DFT results

- K3CuZn2As3 in #189: DFT (r2SCAN) magnetic moment 0.00 μB per atom
- ZnMn4S5 in #160: r2SCAN+rVV10 formation energy per atom -1.07 eV atom⁻¹
- double perovskite NiMnSc2O6: r2SCAN+U shear elastic modulus 95 GPa, Young's modulus 246 GPa
- Cs2Cu3Zn3Se6 in #155: r2SCAN+rVV10 calculated VBM–CBM gap 0.00 eV